First-principles data

isolated nickel adatom on an unsupported 2H-WS2 monolayer | HSE06 | q at EF = E_VBM + Eg/2 0.00 e | maximum stable charge state 1 e | lowest thermodynamically stable charge state 0.00 e
interstitial Si inside the layer in free-standing monolayer 2H-MoS2 | HSE06 | q at EF = E_VBM + Eg/2 0.00 e | maximum stable charge state 1 e | lowest thermodynamically stable charge state 0.00 e